## an O vacancy near the interface of amorphous SiO2 on amorphous InGaZnO4, 0.7 Å into the amorphous InGaZnO4 from interface 2
HISS results
remark: one site in one model; one charge is only metastable; includes a wider rearrangement of the stack; the same calculation in HSE06 missed its lab check
(0/-2) charge transition level above the a-InGaZnO4 VBM: 4.83 eV
(-1/-2) charge transition level above the a-InGaZnO4 VBM: 4.59 eV